crystal; space group; system; method; DOS near EF (about ±0.4 eV) [states/eV per atom]
Y8GeP3Te4; R-3m; neutral Te interstitial, 32-atom cell; hybrid DFT (HSE06); 0.283